DFT-PBEsol run on In3AlP3As (space group R3m) finished: mean atomic volume = 25 Å^3/atom
DD-RSH-CAM+SOC run on Mg3ZnSi2O8 (space group R-3m) finished: theoretical band-gap energy = 8.1 eV